With DFT (r2SCAN), we obtain for Fe2Pt [P63/mmc] a plasma frequency of 4.62 eV, a rms Fermi velocity of 4.62 ×10⁵ m/s, a resistivity times mean free path of 14.2 ×10⁻¹⁶ Ω m², a lowest plasma frequency of 4.60 eV, a highest plasma frequency of 4.64 eV and a resistivity times mean free path along best axis of 12.8 ×10⁻¹⁶ Ω m². Calculations on YRh4Zn8 [I4/mmm] with DFT (r2SCAN) yield a plasma frequency of 4.57 eV, a rms Fermi velocity of 6.42 ×10⁵ m/s, a resistivity times mean free path of 16.5 ×10⁻¹⁶ Ω m², a lowest plasma frequency of 3.17 eV, a highest plasma frequency of 5.12 eV and a resistivity times mean free path along best axis of 13.5 ×10⁻¹⁶ Ω m². Calculations on Ti6Sn2C [Fm-3m] with DFT (r2SCAN) yield a plasma frequency of 1.42 eV, a rms Fermi velocity of 2.15 ×10⁵ m/s and a resistivity times mean free path of 55.0 ×10⁻¹⁶ Ω m². With DFT (r2SCAN), we obtain for YPtZn2Al [Imm2] a plasma frequency of 5.91 eV, a rms Fermi velocity of 7.12 ×10⁵ m/s, a resistivity times mean free path of 10.4 ×10⁻¹⁶ Ω m², a lowest plasma frequency of 5.40 eV, a highest plasma frequency of 6.62 eV and a resistivity times mean free path along best axis of 8.51 ×10⁻¹⁶ Ω m². With DFT (r2SCAN), we obtain for Mg2Ge [P4/nmm] a plasma frequency of 3.89 eV, a rms Fermi velocity of 6.49 ×10⁵ m/s, a resistivity times mean free path of 23.0 ×10⁻¹⁶ Ω m², a lowest plasma frequency of 2.85 eV, a highest plasma frequency of 4.32 eV and a resistivity times mean free path along best axis of 19.2 ×10⁻¹⁶ Ω m². Calculations on LaTa4Ge2 [Cmmm] with DFT (r2SCAN) yield a plasma frequency of 3.89 eV, a rms Fermi velocity of 4.45 ×10⁵ m/s, a resistivity times mean free path of 15.5 ×10⁻¹⁶ Ω m², a lowest plasma frequency of 2.70 eV, a highest plasma frequency of 4.72 eV and a resistivity times mean free path along best axis of 10.1 ×10⁻¹⁶ Ω m². Calculations on ScNiPt2 [I4/mmm] with DFT (r2SCAN) yield a plasma frequency of 4.44 eV, a rms Fermi velocity of 4.17 ×10⁵ m/s, a resistivity times mean free path of 12.2 ×10⁻¹⁶ Ω m², a lowest plasma frequency of 4.09 eV, a highest plasma frequency of 4.61 eV and a resistivity times mean free path along best axis of 11.2 ×10⁻¹⁶ Ω m². Calculations on Sc6SnAs3P2 [C2/m] with DFT (r2SCAN) yield a plasma frequency of 2.87 eV, a rms Fermi velocity of 5.35 ×10⁵ m/s, a resistivity times mean free path of 33.3 ×10⁻¹⁶ Ω m², a lowest plasma frequency of 2.22 eV, a highest plasma frequency of 3.39 eV and a resistivity times mean free path along best axis of 23.4 ×10⁻¹⁶ Ω m². With DFT (r2SCAN), we obtain for Ba2Pd6SbP [R-3m] a plasma frequency of 2.83 eV, a rms Fermi velocity of 3.58 ×10⁵ m/s, a resistivity times mean free path of 24.4 ×10⁻¹⁶ Ω m², a lowest plasma frequency of 2.32 eV, a highest plasma frequency of 3.05 eV and a resistivity times mean free path along best axis of 21.5 ×10⁻¹⁶ Ω m². Calculations on Pd5AlP [P4/mmm] with DFT (r2SCAN) yield a plasma frequency of 3.34 eV, a rms Fermi velocity of 6.98 ×10⁵ m/s, a resistivity times mean free path of 32.6 ×10⁻¹⁶ Ω m², a lowest plasma frequency of 3.12 eV, a highest plasma frequency of 3.74 eV and a resistivity times mean free path along best axis of 25.3 ×10⁻¹⁶ Ω m². With r²SCAN+rVV10, we obtain for Ca3Y3ScSe8 [R-3m] a plasma frequency of 3.15 eV, a rms Fermi velocity of 5.93 ×10⁵ m/s, a resistivity times mean free path of 29.8 ×10⁻¹⁶ Ω m², a lowest plasma frequency of 2.89 eV, a highest plasma frequency of 3.28 eV and a resistivity times mean free path along best axis of 28.5 ×10⁻¹⁶ Ω m². With DFT (r2SCAN), we obtain for SmNi2Sb2 [P4/nmm] a plasma frequency of 3.82 eV, a rms Fermi velocity of 5.36 ×10⁵ m/s, a resistivity times mean free path of 19.3 ×10⁻¹⁶ Ω m², a lowest plasma frequency of 3.29 eV, a highest plasma frequency of 4.05 eV and a resistivity times mean free path along best axis of 16.7 ×10⁻¹⁶ Ω m². With DFT (r2SCAN), we obtain for V3Mn2 [P4/mmm] a plasma frequency of 3.84 eV, a rms Fermi velocity of 3.59 ×10⁵ m/s, a resistivity times mean free path of 13.4 ×10⁻¹⁶ Ω m², a lowest plasma frequency of 2.78 eV, a highest plasma frequency of 4.28 eV and a resistivity times mean free path along best axis of 10.8 ×10⁻¹⁶ Ω m². Calculations on Ag8GaAl2 [C2/m] with DFT (r2SCAN) yield a plasma frequency of 6.99 eV, a rms Fermi velocity of 10.7 ×10⁵ m/s, a resistivity times mean free path of 11.2 ×10⁻¹⁶ Ω m², a lowest plasma frequency of 6.87 eV, a highest plasma frequency of 7.17 eV and a resistivity times mean free path along best axis of 10.9 ×10⁻¹⁶ Ω m². Calculations on LaYNi2 [Pmc21] with DFT (r2SCAN) yield a plasma frequency of 2.76 eV, a rms Fermi velocity of 3.11 ×10⁵ m/s, a resistivity times mean free path of 21.3 ×10⁻¹⁶ Ω m², a lowest plasma frequency of 2.35 eV, a highest plasma frequency of 2.96 eV and a resistivity times mean free path along best axis of 18.4 ×10⁻¹⁶ Ω m². Calculations on TaCrMn4 [F-43m] with DFT (r2SCAN) yield a plasma frequency of 2.01 eV, a rms Fermi velocity of 1.87 ×10⁵ m/s and a resistivity times mean free path of 24.6 ×10⁻¹⁶ Ω m².